Relaxed structures from a DFT study of Na on Zn's site at the threading mixed (a+c) dislocation in ZnO (P63mc)

They can include metastable forms and reference structures, such as a clean host or a free molecule. Learned potentials proposed many of the starting structures, and made any amorphous part.

The defect in the dipole's cell (NaO336Zn335, charge -1), relaxed in r2SCAN:
672
Lattice="19.4025 -19.5811 2.2742 19.1206 19.5811 -3.3933 0 0 10.4225" pbc="T T T"
O 21.916 9.285 -1.97
O 17.087 12.118 -2.05
O 23.563 12.132 -2.025
O 15.588 15.007 -1.97
O 20.344 12.132 -1.936
O 18.884 14.937 -1.851
Zn 28.36 7.48 -1.762
O 22.134 14.946 -1.845
Zn 13.813 10.292 -1.674
Zn 26.732 10.247 -1.618
O 17.646 17.734 -1.615
O 20.866 17.722 -1.615
Zn 17.015 10.219 -1.46
Zn 15.463 13.078 -1.48
Zn 26.883 4.741 -1.361
Zn 25.149 7.486 -1.437
Zn 20.277 10.229 -1.395
Zn 23.518 10.263 -1.42
Zn 25.179 13.055 -1.415
Zn 18.693 7.406 -1.348
Zn 21.948 7.444 -1.317
Zn 18.706 13.025 -1.335
Zn 21.966 13.046 -1.32
Zn 23.737 4.678 -1.155
Zn 17.248 15.826 -1.195
Zn 20.515 4.667 -1.116
Zn 20.513 15.82 -1.143
Zn 35.742 0.901 -0.97
Zn 28.881 2.095 -1.021
Zn 32.538 1.284 -0.949
Zn 25.753 1.911 -0.906
Zn 19.268 18.615 -0.896
Zn 19.358 1.903 -0.824
Zn 22.558 1.9 -0.834
Zn 30.659 -0.535 -0.738
O 32.91 4.764 -0.649
Zn 21.328 -0.891 -0.481
Zn 24.527 -0.888 -0.51
Zn 27.699 -0.838 -0.525
O 8.454 1.942 -0.515
O 11.654 1.885 -0.533
Zn 34.596 3.75 -0.42
O 7.218 4.707 -0.283
Zn 26.581 -3.665 -0.162
Zn 13.014 0.56 -0.218
O 31.689 -4.397 -0.134
O 10.548 4.626 -0.127
O 9.025 7.48 -0.081
Zn 29.869 -3.543 0.028
Zn 3.649 0.912 0.029
Zn 6.849 0.93 0.012
Zn 10.03 0.875 -0.001
O 29.881 4.76 0.038
O 10.684 10.325 0.056
Zn 28.382 -6.427 0.158
Zn 17.035 -3.746 0.164
Zn 5.586 3.73 0.25
O 12.3 7.388 0.164
O 28.271 7.523 0.204
Zn 8.834 3.714 0.308
O 13.953 4.402 0.348
O 13.852 10.311 0.321
O 26.674 10.289 0.35
Zn 31.58 3.973 0.443
Zn 7.364 6.54 0.441
Zn 31.618 -6.321 0.463
Zn 12.126 3.575 0.512
O 15.468 7.359 0.469
O 25.117 7.48 0.532
O 17.028 10.245 0.519
O 23.5 10.291 0.546
O 15.495 13.121 0.51
O 26.855 4.704 0.605
Zn 10.596 6.47 0.603
Zn 29.94 6.622 0.632
O 18.717 7.368 0.627
O 21.945 7.412 0.649
O 20.275 10.241 0.605
O 18.699 13.07 0.638
O 21.955 13.095 0.647
O 25.132 13.114 0.559
Zn 15.585 -6.583 0.707
O 12.354 -4.731 0.656
O 33.826 -1.722 0.673
O 10.752 -7.495 0.814
O 17.243 4.531 0.762
O 23.746 4.631 0.818
Zn 12.228 9.284 0.789
Zn 28.335 9.376 0.819
O 17.259 15.892 0.792
O 20.49 15.883 0.839
Zn 33.328 -3.642 0.87
O 20.531 4.605 0.868
Zn 13.829 6.33 0.93
Zn 14.01 -9.36 0.961
O 35.755 1.001 1.014
O 32.568 1.355 1.023
O 28.962 1.97 0.951
Zn 13.799 12.201 0.95
Zn 14.055 -3.927 1.066
O 22.588 1.834 1.149
O 25.794 1.844 1.077
Zn 26.766 6.598 1.085
Zn 15.4 9.27 1.059
Zn 25.115 9.352 1.122
O 19.233 18.686 1.083
O 7.599 -7.47 1.185
Zn 12.427 -6.596 1.237
O 9.301 -4.691 1.217
O 30.615 -0.563 1.214
O 16.168 1.705 1.181
O 19.377 1.816 1.162
Zn 28.49 3.846 1.173
Zn 17.081 6.469 1.242
Zn 18.644 9.284 1.202
Zn 21.909 9.315 1.23
Zn 17.072 12.101 1.189
Zn 23.557 12.125 1.233
Zn 15.563 14.951 1.235
Zn 23.568 6.537 1.312
Zn 20.336 12.109 1.257
Zn 10.822 -9.349 1.413
O 27.718 -0.926 1.446
Zn 35.49 -0.928 1.408
Zn 15.582 3.618 1.354
Zn 20.344 6.523 1.358
Zn 18.871 14.877 1.39
Zn 22.116 14.897 1.401
O 6.202 -4.634 1.464
O 11.328 -1.954 1.522
O 21.346 -0.97 1.502
O 24.554 -0.962 1.47
Zn 18.899 3.722 1.545
Zn 25.366 3.737 1.474
O 34.528 3.877 1.536
O 14.919 -1.391 1.559
O 18.122 -1.032 1.567
Zn 32.499 -0.636 1.584
Zn 22.161 3.733 1.57
Zn 17.636 17.658 1.612
Zn 20.845 17.668 1.614
Zn 9.251 -6.579 1.709
O 4.961 -1.828 1.745
O 8.164 -1.825 1.657
O 12.969 0.584 1.738
Zn 10.948 -3.844 1.774
O 23.357 -3.753 1.794
O 26.622 -3.747 1.829
Zn 27.455 1.004 1.789
Zn 30.692 1.498 1.795
Zn 34.226 1.959 1.822
O 20.139 -3.763 1.877
Zn 17.825 0.901 1.93
Zn 20.999 0.943 1.899
Zn 24.214 0.951 1.861
O 23.354 -14.883 1.969
O 25.147 -6.534 2.018
O 29.954 -3.646 2.033
O 3.67 0.961 2.01
O 6.877 0.984 1.991
O 10.047 0.95 1.972
O 20.135 -14.893 2.053
O 21.9 -12.117 2.132
O 25.145 -12.096 2.094
O 23.568 -9.325 2.116
O 21.907 -6.547 2.051
O 28.417 -6.47 2.146
O 16.972 -3.888 2.126
Zn 7.82 -3.718 2.088
Zn 14.854 0.627 2.108
O 20.344 -9.344 2.232
O 26.828 -9.296 2.15
O 18.698 -6.595 2.249
Zn 4.624 -3.723 2.218
Zn 22.967 -1.851 2.218
Zn 26.169 -1.839 2.212
Zn 29.398 -1.72 2.175
O 5.608 3.779 2.234
Zn 19.843 -18.698 2.349
O 16.98 -14.835 2.267
O 18.694 -12.098 2.312
Zn 19.768 -1.859 2.284
Zn 13.043 -1.451 2.343
Zn 9.822 -0.976 2.347
O 31.386 3.673 2.291
O 8.873 3.78 2.298
Zn 16.583 -1.977 2.384
Zn 6.582 -0.923 2.427
O 7.382 6.579 2.424
O 17.121 -9.336 2.51
O 31.67 -6.321 2.467
Zn 21.773 -4.644 2.542
Zn 24.991 -4.626 2.507
Zn 3.356 -0.942 2.472
O 12.201 3.671 2.516
Zn 21.767 -15.884 2.557
Zn 28.284 -4.543 2.62
Zn 33.057 4.641 2.608
O 10.629 6.505 2.591
O 29.863 6.524 2.599
Zn 18.583 -15.908 2.685
Zn 23.537 -13.06 2.692
O 15.489 -12.084 2.651
Zn 25.202 -10.234 2.746
Zn 23.541 -7.441 2.692
Zn 26.781 -7.401 2.724
O 15.497 -6.553 2.672
Zn 18.637 -4.695 2.726
Zn 11.73 1.741 2.685
Zn 2.071 1.848 2.74
Zn 5.278 1.879 2.707
Zn 8.49 1.873 2.716
Zn 20.326 -13.082 2.797
Zn 21.985 -10.269 2.793
Zn 28.437 -10.225 2.84
Zn 20.356 -7.473 2.816
O 12.245 9.286 2.784
O 28.289 9.316 2.786
O 13.927 -9.313 2.927
Zn 30.029 -7.351 2.916
O 13.857 -3.674 2.921
O 33.397 -3.566 2.877
Zn 7.236 4.675 2.941
O 13.865 6.319 2.932
Zn 18.786 -10.261 2.989
Zn 31.588 -4.401 3.046
O 15.374 9.245 3.049
O 13.838 12.206 2.953
Zn 17.155 -13.047 3.053
O 12.316 -12.057 3.127
Zn 17.172 -7.474 3.114
O 28.363 3.698 3.142
Zn 10.533 4.583 3.084
O 26.708 6.514 3.053
Zn 9.004 7.475 3.138
O 18.477 9.16 3.12
O 22.066 9.198 3.145
O 25.138 9.315 3.086
O 12.341 -6.511 3.206
Zn 15.512 -4.666 3.219
O 17.074 6.377 3.225
O 17.083 12.12 3.182
O 23.569 12.136 3.206
O 20.35 12.323 3.174
O 15.579 15.012 3.239
Zn 15.599 -10.252 3.338
Zn 30.051 4.696 3.285
O 23.562 6.435 3.282
O 20.335 6.458 3.338
Zn 10.639 10.334 3.271
O 10.743 -9.286 3.381
O 35.457 -0.857 3.384
O 15.629 3.518 3.359
O 25.301 3.632 3.448
Zn 12.241 7.381 3.37
Zn 28.362 7.482 3.448
O 18.86 14.979 3.37
O 22.152 14.977 3.374
Zn 13.993 -12.999 3.496
O 32.424 -0.595 3.547
O 18.902 3.636 3.535
Zn 13.843 4.405 3.528
Zn 13.789 10.299 3.54
Zn 14.009 -7.472 3.575
O 22.123 3.642 3.552
Zn 26.758 10.255 3.598
O 20.864 17.733 3.595
O 17.638 17.753 3.596
O 9.172 -6.506 3.677
O 10.811 -3.71 3.738
Zn 15.416 7.36 3.672
Zn 16.999 10.202 3.747
Zn 15.458 13.082 3.729
Zn 12.413 -10.221 3.786
O 24.145 0.856 3.843
O 27.366 0.896 3.778
O 30.609 1.341 3.765
O 34.223 2.086 3.797
Zn 26.883 4.739 3.848
Zn 25.145 7.487 3.763
Na 20.261 10.231 3.82
Zn 23.526 10.25 3.786
Zn 25.188 13.06 3.794
Zn 12.516 -4.679 3.904
Zn 33.818 -1.861 3.884
O 17.782 0.82 3.906
O 20.95 0.854 3.878
Zn 18.669 7.407 3.863
Zn 21.963 7.447 3.896
Zn 18.72 13.045 3.872
Zn 21.96 13.065 3.892
Zn 17.204 4.578 3.977
Zn 17.227 15.846 4.019
Zn 10.842 -7.455 4.059
O 7.737 -3.635 4.06
O 14.774 0.562 4.067
Zn 20.514 4.659 4.09
Zn 23.742 4.657 4.06
Zn 20.511 15.824 4.057
O 4.575 -3.654 4.194
O 22.919 -1.926 4.197
O 26.127 -1.919 4.191
O 29.314 -1.874 4.166
Zn 35.743 0.896 4.24
Zn 28.883 2.094 4.189
O 19.856 -18.637 4.33
O 19.717 -1.94 4.262
O 12.957 -1.324 4.305
O 9.734 -0.883 4.334
Zn 32.539 1.283 4.262
Zn 25.755 1.905 4.306
Zn 19.265 18.619 4.315
Zn 7.63 -7.464 4.428
O 16.587 -2.107 4.361
O 6.514 -0.845 4.407
Zn 16.15 1.842 4.395
Zn 19.358 1.897 4.388
Zn 22.557 1.893 4.378
O 21.774 -15.834 4.537
Zn 9.327 -4.724 4.463
O 21.712 -4.692 4.517
O 24.96 -4.668 4.49
O 3.307 -0.873 4.452
Zn 30.66 -0.536 4.472
O 28.287 -4.592 4.62
O 32.91 4.762 4.562
O 18.57 -15.838 4.66
O 23.537 -13.023 4.67
O 25.201 -10.217 4.726
O 23.515 -7.452 4.669
O 26.789 -7.409 4.711
O 18.541 -4.759 4.693
Zn 6.19 -4.661 4.701
Zn 21.327 -0.895 4.731
Zn 24.527 -0.891 4.701
Zn 27.7 -0.84 4.687
O 2.023 1.908 4.718
O 5.236 1.938 4.686
O 8.454 1.941 4.696
O 11.654 1.884 4.679
O 20.305 -13.042 4.771
O 21.958 -10.251 4.767
O 28.456 -10.209 4.829
O 20.295 -7.488 4.785
Zn 11.246 -2.079 4.763
Zn 14.887 -1.312 4.79
Zn 18.108 -0.916 4.79
Zn 34.597 3.748 4.79
O 30.074 -7.351 4.918
Zn 8.125 -1.88 4.887
O 7.218 4.706 4.928
O 17.104 -13.005 5.018
O 18.734 -10.252 4.957
Zn 23.337 -3.685 5.022
Zn 26.58 -3.665 5.049
Zn 4.931 -1.875 4.974
Zn 13.012 0.557 4.993
Zn 18.28 -17.743 5.103
O 17.08 -7.512 5.08
O 31.685 -4.394 5.076
Zn 20.142 -3.68 5.11
O 10.548 4.625 5.085
O 9.024 7.48 5.131
Zn 23.394 -14.918 5.202
Zn 25.133 -6.482 5.25
O 15.355 -4.774 5.174
Zn 29.867 -3.542 5.239
Zn 3.648 0.909 5.241
Zn 6.848 0.928 5.222
Zn 10.029 0.874 5.21
O 29.883 4.759 5.25
Zn 20.2 -14.936 5.292
Zn 25.155 -12.098 5.324
O 15.52 -10.274 5.304
Zn 21.916 -6.492 5.287
O 10.683 10.325 5.269
Zn 21.939 -12.122 5.37
Zn 23.579 -9.298 5.351
Zn 26.811 -9.273 5.377
Zn 28.379 -6.426 5.37
Zn 17.036 -3.748 5.376
O 12.298 7.389 5.375
O 28.275 7.525 5.415
Zn 17.077 -14.898 5.514
O 13.898 -13.049 5.46
Zn 20.383 -9.321 5.475
O 13.907 -7.52 5.54
Zn 18.738 -6.539 5.494
Zn 5.586 3.729 5.461
Zn 8.834 3.712 5.519
O 13.849 10.315 5.539
Zn 18.764 -12.116 5.556
O 13.953 4.402 5.56
O 26.68 10.295 5.568
Zn 31.612 -6.317 5.673
Zn 12.126 3.574 5.723
Zn 31.581 3.97 5.655
Zn 7.364 6.539 5.652
O 15.462 7.36 5.677
O 25.124 7.48 5.737
O 17.038 10.234 5.747
O 15.494 13.124 5.72
O 12.335 -10.271 5.751
Zn 17.19 -9.347 5.755
O 26.855 4.704 5.816
Zn 10.595 6.47 5.813
Zn 29.942 6.621 5.842
O 23.495 10.282 5.771
O 25.133 13.118 5.769
Zn 15.58 -12.135 5.896
Zn 15.586 -6.583 5.918
O 12.357 -4.729 5.867
O 33.822 -1.719 5.885
O 18.707 7.392 5.859
O 21.955 7.431 5.881
O 18.713 13.077 5.863
O 21.938 13.1 5.88
O 10.757 -7.493 6.024
O 17.244 4.531 5.979
O 23.747 4.628 6.034
Zn 12.226 9.283 6.002
Zn 28.339 9.376 6.033
O 20.275 10.248 6.027
O 17.252 15.901 6.009
O 20.491 15.895 6.044
Zn 33.32 -3.639 6.08
O 20.532 4.605 6.074
Zn 13.827 6.33 6.138
Zn 14.015 -9.36 6.173
O 35.751 1.01 6.224
O 32.566 1.358 6.234
O 28.961 1.97 6.162
Zn 13.799 12.205 6.163
Zn 14.057 -3.925 6.277
O 25.794 1.843 6.29
Zn 26.771 6.598 6.292
Zn 15.397 9.269 6.258
Zn 25.121 9.35 6.318
O 19.231 18.692 6.295
Zn 12.419 -12.116 6.372
O 7.608 -7.464 6.394
Zn 12.432 -6.593 6.448
O 9.306 -4.688 6.427
O 30.614 -0.562 6.425
O 16.166 1.706 6.395
O 19.377 1.817 6.374
O 22.586 1.834 6.361
Zn 28.491 3.846 6.383
Zn 17.073 6.467 6.439
Zn 18.657 9.299 6.437
Zn 17.075 12.104 6.378
Zn 23.555 12.127 6.422
Zn 15.56 14.952 6.449
Zn 20.343 6.525 6.545
Zn 23.579 6.533 6.509
Zn 21.902 9.325 6.456
Zn 20.333 12.109 6.487
Zn 10.833 -9.347 6.624
Zn 35.482 -0.917 6.621
Zn 15.58 3.618 6.565
Zn 18.869 14.895 6.583
Zn 22.117 14.913 6.599
O 6.21 -4.629 6.673
O 11.329 -1.952 6.733
O 21.346 -0.971 6.714
O 24.553 -0.962 6.681
O 27.717 -0.927 6.658
Zn 25.369 3.735 6.687
O 34.526 3.882 6.747
O 14.918 -1.392 6.77
O 18.122 -1.031 6.779
Zn 32.496 -0.634 6.796
Zn 18.901 3.723 6.758
Zn 22.158 3.732 6.783
Zn 17.633 17.667 6.823
Zn 20.845 17.675 6.824
Zn 9.259 -6.575 6.92
O 8.167 -1.821 6.868
O 12.969 0.584 6.949
Zn 10.952 -3.842 6.986
O 23.357 -3.754 7.006
O 26.622 -3.747 7.041
O 4.966 -1.816 6.954
Zn 27.455 1.003 7.001
Zn 30.689 1.497 7.006
Zn 34.222 1.964 7.034
O 18.228 -17.672 7.078
O 20.139 -3.764 7.088
Zn 17.825 0.901 7.141
Zn 20.998 0.942 7.111
Zn 24.213 0.95 7.073
O 23.354 -14.884 7.18
O 25.147 -6.534 7.23
O 29.954 -3.646 7.245
O 3.67 0.965 7.222
O 6.878 0.988 7.201
O 10.048 0.952 7.183
O 20.135 -14.894 7.264
O 21.899 -12.117 7.343
O 25.145 -12.096 7.305
O 23.568 -9.325 7.328
O 21.906 -6.547 7.262
O 16.972 -3.888 7.337
Zn 7.826 -3.715 7.299
Zn 14.854 0.625 7.319
O 20.343 -9.345 7.444
O 26.828 -9.296 7.362
O 28.417 -6.47 7.358
Zn 4.639 -3.71 7.431
Zn 22.967 -1.851 7.43
Zn 26.169 -1.839 7.423
Zn 29.398 -1.721 7.387
O 5.609 3.781 7.445
O 16.98 -14.836 7.479
O 18.694 -12.098 7.523
O 18.698 -6.596 7.46
Zn 19.768 -1.86 7.496
O 31.386 3.675 7.504
O 8.875 3.782 7.509
Zn 19.844 -18.703 7.56
Zn 16.583 -1.977 7.595
Zn 13.044 -1.451 7.555
Zn 9.824 -0.973 7.559
Zn 6.586 -0.918 7.638
O 7.384 6.58 7.635
O 17.12 -9.337 7.722
O 31.669 -6.319 7.678
Zn 24.991 -4.626 7.719
Zn 3.356 -0.939 7.682
O 12.204 3.674 7.728
Zn 21.767 -15.886 7.768
Zn 21.772 -4.645 7.754
Zn 28.284 -4.543 7.832
Zn 33.055 4.644 7.82
O 10.632 6.506 7.802
O 29.86 6.525 7.81
Zn 18.583 -15.911 7.896
Zn 23.537 -13.061 7.903
O 15.489 -12.085 7.863
Zn 23.541 -7.442 7.904
Zn 26.781 -7.401 7.936
O 15.497 -6.553 7.883
Zn 18.636 -4.696 7.938
Zn 11.731 1.742 7.896
Zn 5.279 1.881 7.918
Zn 8.491 1.875 7.927
Zn 20.326 -13.084 8.008
Zn 21.984 -10.269 8.005
Zn 25.202 -10.234 7.957
Zn 20.355 -7.473 8.028
Zn 2.071 1.85 7.951
O 12.262 9.286 7.998
O 28.273 9.316 8
Zn 28.436 -10.225 8.052
O 13.927 -9.313 8.139
Zn 30.029 -7.351 8.128
O 13.857 -3.674 8.132
O 33.396 -3.564 8.089
O 13.873 6.323 8.143
Zn 18.786 -10.262 8.201
Zn 7.237 4.676 8.153
O 13.845 12.202 8.166
Zn 17.155 -13.049 8.264
O 12.318 -12.057 8.338
Zn 17.171 -7.475 8.325
Zn 31.587 -4.4 8.259
Zn 10.534 4.584 8.295
O 26.702 6.516 8.263
Zn 9.006 7.475 8.349
O 15.423 9.246 8.255
O 25.094 9.311 8.29
O 12.341 -6.51 8.417
Zn 15.512 -4.666 8.431
O 28.36 3.699 8.353
O 17.096 6.415 8.429
O 18.648 9.262 8.44
Zn 30.049 4.697 8.496
O 20.339 6.459 8.525
O 23.547 6.466 8.485
Zn 10.65 10.332 8.482
Zn 15.598 -10.253 8.55
O 10.745 -9.285 8.592
O 35.453 -0.851 8.597
O 15.639 3.534 8.571
Zn 12.243 7.38 8.583
Zn 13.994 -13.001 8.707
O 18.904 3.647 8.747
O 25.295 3.642 8.661
Zn 13.845 4.408 8.74
Zn 14.009 -7.472 8.787
O 32.423 -0.594 8.759
O 22.124 3.652 8.764
O 9.173 -6.504 8.889
O 10.812 -3.708 8.95
Zn 15.416 7.359 8.893
Zn 12.414 -10.222 8.998
O 27.364 0.899 8.99
O 30.608 1.342 8.976
O 34.221 2.089 9.009
Zn 12.517 -4.678 9.117
Zn 33.816 -1.859 9.095
O 17.783 0.825 9.117
O 20.951 0.859 9.09
O 24.144 0.859 9.054
Zn 17.21 4.601 9.186
Zn 10.843 -7.454 9.271
O 7.739 -3.633 9.272
O 14.776 0.569 9.278
O 4.582 -3.647 9.409
O 22.92 -1.924 9.409
O 26.127 -1.919 9.402
O 29.313 -1.874 9.378
O 19.854 -18.632 9.542
O 19.718 -1.937 9.473
O 12.96 -1.321 9.517
O 9.736 -0.882 9.545
Zn 7.631 -7.458 9.641
O 16.589 -2.104 9.572
O 6.516 -0.842 9.619
Zn 16.153 1.851 9.604
O 21.774 -15.831 9.748
Zn 9.329 -4.722 9.675
O 21.713 -4.691 9.728
O 24.961 -4.667 9.702
O 3.308 -0.869 9.663
O 28.289 -4.592 9.831
O 18.569 -15.835 9.872
O 23.537 -13.021 9.881
O 25.203 -10.216 9.938
O 23.516 -7.451 9.881
O 26.79 -7.409 9.923
O 18.541 -4.757 9.905
Zn 6.193 -4.66 9.915
O 2.023 1.911 9.929
O 5.236 1.94 9.898
O 20.305 -13.04 9.982
O 21.959 -10.25 9.978
O 28.463 -10.208 10.041
O 20.294 -7.487 9.997
Zn 11.248 -2.077 9.975
Zn 14.889 -1.307 10.002
Zn 18.108 -0.912 10.001
O 30.079 -7.353 10.129
Zn 8.127 -1.879 10.099
O 17.104 -13.003 10.229
O 18.733 -10.251 10.169
Zn 23.338 -3.683 10.233
Zn 4.933 -1.869 10.187
Zn 18.278 -17.739 10.314
O 17.079 -7.511 10.292
Zn 20.142 -3.678 10.321
Zn 23.394 -14.916 10.413
O 15.354 -4.774 10.385
Zn 20.2 -14.934 10.504
Zn 25.156 -12.097 10.536
O 15.517 -10.272 10.516
Zn 21.916 -6.491 10.499
Zn 25.135 -6.481 10.461
Zn 21.939 -12.121 10.581
Zn 23.581 -9.297 10.562
Zn 26.815 -9.274 10.588
Zn 17.077 -14.896 10.725
O 13.896 -13.047 10.671
Zn 20.383 -9.32 10.686
Zn 18.738 -6.538 10.705
Zn 18.764 -12.115 10.768
O 13.905 -7.52 10.751
O 12.327 -10.27 10.964
Zn 17.188 -9.347 10.966
Zn 15.579 -12.134 11.107
Zn 12.417 -12.116 11.584
O 18.226 -17.669 12.29
